We ran optB88-vdW//rev-vdW-DF2 on the surface reaction CH₃Cl(a) → CH₃(a) + Cl(a) on the Si termination of hexagonal MoSi₂(10-11) (remark: not checked against measurements) and found that its ΔE_rxn (species adsorbed separately) is -1.81 eV.

We ran RPBE//rev-vdW-DF2 on cyclo[C(CHCH₃)CCCHCH]* ⟶ cyclo[C(CHCH₂)CCCHCH]* + H* on NiSi₂(111) with Si termination (remark: not checked against measurements) and found that its ΔE_rxn (species adsorbed separately) is 0.41 eV.

We ran ωB97M-V//r2SCAN+rVV10 on the reaction O-H* + HfI4 → O-HfI3* + HI on methylated amorphous SiO₂ with 2.8 Si-CH₃/nm² and 1.4 OH/nm² (model of SiOCH) (1.45 nm² supercell) (remark: not checked against measurements; one patch of a glass that a learned potential made; the slab may have a lower form) and found that its reaction energy to the adsorbed products, relative to the separated reactants is -0.96 eV, its reaction energy between isolated reactants and isolated products is -0.52 eV, its annealed-surface reaction energy, separated reactants to separated products is -0.71 eV and its reaction energy for desorption of the gaseous product is 0.43 eV.

When the reaction SiMe3(NHSiMe3) → SiMe3* + NHSiMe3* (SiMe3(NHSiMe3) = hexamethyldisilazane) on bare Cu(111) (0.88 nm² cell) is calculated with optB88-vdW//r2SCAN+rVV10 (remark: not checked against measurements), the reaction energy to the adsorbed products, relative to the separated reactants is -0.31 eV.

We ran RPBE//rev-vdW-DF2 on the reaction MoH2Cp2* → MoH2(Cp)* + (Cp)* on Mo/N-terminated β-Mo2N(001) (remark: this method puts whole depositions too far uphill) and found that its ΔE_rxn (species adsorbed separately) is -0.51 eV.

When the reaction Si-C + H2O → Si-OH + H-C of one molecule with one Si-C bond in hydrogenated amorphous silicon carbonitride (SiCN:H) with 21% H (modelled as Si46N32C26H28) (mean over 3 typical bonds) is calculated with r2SCAN on r2SCAN+rVV10 geometries (remark: the same calculation in r2SCAN+rVV10 missed its lab check on reaction energies; the glass is a bond-switching model; this glass's gap and easiest reactions may be those of defects; many such bonds gave no path), the reaction energy ΔE referenced to the isolated molecule and the bare glass, negative if favorable is -0.61 eV.

We ran HSE06-D3(BJ)//r2SCAN+rVV10 with a ωB97M-V cluster correction on the reaction Ge2H6(g) → GeH3* + GeH3* (dissociative adsorption) at the two atoms of one dimer (bare Si and bare Si) on otherwise H-covered Si0.25Ge0.75(001)-2×1 (2.51 nm² cell) (remark: not checked against measurements; one random arrangement of the alloy; other bonds change too; the product isn't quite the equation's) and found that its energy change on going from the separated reactants to the product is -1.43 eV.

We ran rev-vdW-DF2 on the reaction Ir(cod)(Cp)* + O* → Ir(cyclo[CCHCHCHCH])(cod)* + OH* on Ir(211) (cod: 1,5-cyclooctadiene) (remark: this method puts whole depositions too far uphill) and found that its ΔE_rxn (species adsorbed separately) is -2.99 eV.

We ran r2SCAN+rVV10//rev-vdW-DF2 on scission of surface-bound Si(CH₃)(OH) into surface-bound CH₃ and SiOH on Mo(110) (remark: not checked against measurements) and found that its ΔE_rxn (species adsorbed separately) is -0.53 eV.

We ran r2SCAN+rVV10//rev-vdW-DF2 on the reaction cyclo[C(CH3)N(CH3)SiN(CH3)]* → SiN(C(CH3)(NCH3))(CH3)* on Ru(10-11) (remark: not checked against measurements) and found that its ΔE_rxn (species adsorbed separately) is -0.78 eV.

When the decomposition SiCl₃CH₂CHCH₂* → SiCl₂CH₂CHCH₂* + Cl* over Si-terminated IrSi(011), indexed with b < a < c is calculated with RPBE//rev-vdW-DF2 (remark: not checked against measurements), the ΔE_rxn (species adsorbed separately) is -1.25 eV.

When the reaction Si-Si + HF → Si-F + H-Si of one molecule with one Si-Si bond in hydrogenated amorphous silicon, with 10% H (modelled as H12Si108) (lowest found in a search over such bonds) is calculated with r2SCAN on r2SCAN+rVV10 geometries (remark: the same calculation in r2SCAN+rVV10 missed its lab check on reaction energies; a learned potential made the glass; some cells of the glass have a lower form), the reaction energy ΔE referenced to the isolated molecule and the bare glass, negative if favorable is -2.18 eV.

We ran RPBE//rev-vdW-DF2 on scission of AlBr₂I* into AlBr₂* and I* on γ-TiAl(110) terminated by Al (remark: this method puts whole depositions too far uphill) and found that its ΔE_rxn (species adsorbed separately) is -0.09 eV.

When the reaction Si-N + H2 → Si-H + H-N of one molecule with one Si-N bond in hydrogenated amorphous SiCN with 39 atomic percent hydrogen (simulated as Si₃₆N₂₂C₂₈H₅₄) (lowest among the bonds of this kind examined) is calculated with r2SCAN on r2SCAN+rVV10 geometries (remark: the same calculation in r2SCAN+rVV10 missed its lab check on reaction energies; the glass is a bond-switching model), the reaction energy ΔE referenced to the isolated molecule and the bare glass, negative if favorable is -0.72 eV.

When the reaction Si-O + HF → Si-F + H-O of one molecule with one Si-O bond in MgSiO₃ in non-crystalline form (one typical bond, r(Si–O) = 1.7 Å, CN(attacked Si) = 4 O, CN(leaving O) = 2 Si + 1 Mg, θ at O = 110°, 111° relative to the bond) is calculated with PBE0-D3(BJ) on r2SCAN+rVV10 geometries (remark: the same calculation in r2SCAN+rVV10 missed its lab check on reaction energies; a learned potential made the glass; other bonds change too; the search is unsure in glasses with a metal; the search may have missed a lower form), the reaction energy ΔE referenced to the isolated molecule and the bare glass, negative if favorable is -0.82 eV.

When the reaction Mo(NMe2)4 → C8H23MoN4* + H* (by C-H scission; Mo(NMe2)4 = tetrakis(dimethylamido)molybdenum) at a full inhibitor layer of acetylacetone (enol) (bound by Hacac → C5H7O2* + ½ H2; 2.7 per nm²) on W (110), bare (1.48 nm² supercell) is calculated with r2SCAN+rVV10 (remark: not checked against measurements; a product has no bond to the surface, and might desorb), the reaction energy to the adsorbed products, relative to the separated reactants is -0.21 eV.

We ran rev-vdW-DF2//r2SCAN+rVV10 on the reaction GeH4(g) → GeH3* + H* (dissociative adsorption; GeH3 goes to the Si atom and H to the As atom) at the two atoms of one dimer (bare Si and bare As) on bare silicon (001) wafer surface, 2×1 reconstructed (2.36 nm² surface cell) (remark: not checked against measurements; other bonds change too; the product isn't quite the equation's) and found that its energy change on going from the separated reactants to the product is 0.08 eV.

When the reaction [C2H3O2]* + Hf(NMe2)4 → NMe2* + [C2H3O2]Hf(NMe2)3 (Hf(NMe2)4 = tetrakis(dimethylamido)hafnium) at a full inhibitor layer of acetic acid (bound by AcOH + OH* → C2H3O2* + H2O; 3.4 per nm²) on amorphous WO₃ with an OH density of 4.1 nm⁻², as a model of native W oxide (1.46 nm² supercell) is calculated with r2SCAN+rVV10 (remark: not checked against measurements; may be too low, as electrons probably enter the slab's coarsely sampled conduction band; one patch of a glass that a learned potential made), the reaction energy to the adsorbed products, relative to the separated reactants is -2.13 eV and the reaction energy between isolated reactants and isolated products is -0.99 eV.

We ran rev-vdW-DF2 on r2SCAN+rVV10 geometries on the reaction Si-N + HF → Si-F + H-N of one molecule with one Si-N bond in Hf₂Si₂O₅N₂ in non-crystalline form (at one 1.71 Å bond picked for a low transition state, with the attacked Si bonded to 1 O and 3 N, and the leaving N to 1 Si and 2 Hf at angles of 122° and 130° to the bond) (remark: the same calculation in r2SCAN+rVV10 missed its lab check on reaction energies; a learned potential made the glass; the search is unsure in glasses with a metal; the molecule splits at another bond first; the attacked bond doesn't fully break) and found that its reaction energy ΔE referenced to the isolated molecule and the bare glass, negative if favorable is -0.86 eV.

When the surface reaction CH₃C(N)NH₂_ads → CH₃C(N)NH_ads + H_ads on CoAl(110), Al/Co termination is calculated with RPBE//rev-vdW-DF2 (remark: not checked against measurements), the ΔE_rxn (species adsorbed separately) is -0.22 eV.

When the surface reaction Al(C₂H₅)₂F_ads → Al(C₂H₅)₂_ads + F_ads on NiAl(110), Al/Ni termination is calculated with rev-vdW-DF2 (remark: this method puts whole depositions too far uphill), the ΔE_rxn (species adsorbed separately) is 0.58 eV.

When the reaction Al(CH3CH(CH2)CH3)2(Cp)* → Al(CH3CH(CH2)CH3)(Cp)* + CH3CH(CH2)CH3* on Al/Sc-terminated Al3Sc(111) is calculated with RPBE//rev-vdW-DF2 (remark: this method puts whole depositions too far uphill), the ΔE_rxn (species adsorbed separately) is -0.22 eV.

We ran HSE06-D3(BJ)//r2SCAN+rVV10 with a CCSD(T) cluster correction on the etch step (*Si)GeH2(OH) → *Si(OH) + GeH2(g) (GeH2 leaving) on H/Si(111) at a coverage of one H on every top-layer Si atom (1.15 nm² surface cell) (remark: r2SCAN+rVV10 missed its lab check on desorption) and found that its reaction energy to separated products is 1.59 eV.

We ran r2SCAN on r2SCAN+rVV10 geometries on the reaction Si-O + H2O → Si-OH + H-O of one molecule with one Si-O bond in amorphous CaMgSi2O6 (at one 1.59 Å bond picked as typical, with the attacked Si bonded to 4 O, and the leaving O to 1 Si and 2 Ca at angles of 129° and 130° to the bond) (remark: the same calculation in r2SCAN+rVV10 missed its lab check on reaction energies; a learned potential made the glass; other bonds change too; the search is unsure in glasses with a metal; the attacked bond doesn't fully break) and found that its reaction energy ΔE referenced to the isolated molecule and the bare glass, negative if favorable is 0.56 eV.